C10H18MgN12O6 (P-1) / r2SCAN+rVV10 / E_form -0.4 eV/atom
Sr3Mn2O8 (No. 166) / r2SCAN+U / E_form -2.4 eV/atom
NiAg2Zn5 (No. 139) / DFT-r2SCAN / E_form -0.1 eV/atom
Mg3Cu2 (No. 148) / DFT-r2SCAN / E_form 0.0 eV/atom
Y2CoS (No. 63) / DFT-r2SCAN / E_form -1.2 eV/atom
LiAsSe2 (No. 9) / DFT-r2SCAN / E_form -0.6 eV/atom
Ag2TiSiO5 (No. 129) / DFT-r2SCAN / E_form -2.1 eV/atom
Ba2ZrSeS3 (Immm) / r2SCAN+rVV10 / E_form -2.2 eV/atom